Computed values

| formula | space group | theory | volume [Å³/atom] |
|---|---|---|---|
| CuMg2IrO6 | R3, rhombohedral | r²SCAN | 10.3 |
| Mn2Cr3O12 | P2_1/c, monoclinic | r2SCAN+U | 13.9 |
| FeRh3 | P6_3/mmc, hexagonal | r²SCAN | 13.5 |
| MgCd2Se3 | Imm2 | r2SCAN+rVV10 | 27.6 |